* orthorhombic NbMoPd2Si2 (Pmn2_1, No. 31), neutral silicon antisite on the niobium site, 24-atom cell, from the pure elements: PBE E_form 2.43 eV